Calculated properties

According to r²SCAN, YTh₂Sb₂Te (space group P3m1) has a width of the hyperbolic range of photon energy of 0.00 eV, a chroma C* of 9, a lightness L* of 60, a redness a* of -4, a yellowness b* of -8 and a least plasma energy over polarisations of 4.10 eV.
According to r²SCAN, Li₂Cd₃SnSb₄ (space group P4/mmm) has a width of the hyperbolic range of photon energy of 0.00 eV, a chroma C* of 2, a lightness L* of 95, a redness a* of 0.00, a yellowness b* of 1 and a least plasma energy over polarisations of 6.25 eV.
According to r²SCAN, Lu₃B₂N₂ (space group R3̄m) has a width of the hyperbolic range of photon energy of 0.00 eV, a chroma C* of 4, a lightness L* of 64, a redness a* of 0.00, a yellowness b* of -4 and a least plasma energy over polarisations of 2.65 eV.
According to r²SCAN, BaRhIn2 (space group Cmcm) has a width of the hyperbolic range of photon energy of 0.00 eV, a chroma C* of 6, a lightness L* of 75, a redness a* of 4, a yellowness b* of 4 and a least plasma energy over polarisations of 2.98 eV.
According to r²SCAN, CaIn (space group Pm3̄m) has a width of the hyperbolic range of photon energy of 0.00 eV, a redness a* of 10, a yellowness b* of 2, a least plasma energy over polarisations of 6.38 eV, a share of sunlight that a flat surface absorbs of 33 % and a plasmonic quality −ε1/ε2 at 555 nm of 0.71.
At the r²SCAN level, BaCu₂ (space group P6/mmm) shows a width of the hyperbolic range of photon energy of 0.00 eV, a chroma C* of 4, a lightness L* of 75, a redness a* of 4, a yellowness b* of -1 and a least plasma energy over polarisations of 3.56 eV.
According to r²SCAN, SrCdIn (space group Pnma) has a width of the hyperbolic range of photon energy of 0.00 eV, a chroma C* of 7, a lightness L* of 81, a redness a* of 1, a yellowness b* of 7 and a least plasma energy over polarisations of 3.04 eV.
According to r²SCAN, Li3Cu2P2 (space group P3m1) has a width of the hyperbolic range of photon energy of 1.28 eV, a chroma C* of 8, a lightness L* of 55, a redness a* of 6, a yellowness b* of -5 and a least plasma energy over polarisations of 0.22 eV.
According to r²SCAN, CaNi2Ge2 (space group I4/mmm) has a width of the hyperbolic range of photon energy of 0.00 eV, a lightness L* of 68 and a least plasma energy over polarisations of 5.30 eV.
At the r2SCAN+rVV10 level, LuTe (space group P63/mmc) shows a width of the hyperbolic range of photon energy of 0.00 eV, a chroma C* of 25, a lightness L* of 69, a redness a* of 8, a yellowness b* of 24 and a least plasma energy over polarisations of 3.44 eV.
According to r²SCAN, Mg₃Ge (space group Fm3̄m) has a width of the hyperbolic range of photon energy of 0.00 eV, a chroma C* of 5, a lightness L* of 88, a redness a* of 0.00, a yellowness b* of -5 and a least plasma energy over polarisations of 7.26 eV.
At the r²SCAN level, MgPd₂Zn (space group I4/mmm) shows a width of the hyperbolic range of photon energy of 0.00 eV, a chroma C* of 9, a lightness L* of 82, a redness a* of 2, a yellowness b* of 8 and a least plasma energy over polarisations of 5.98 eV.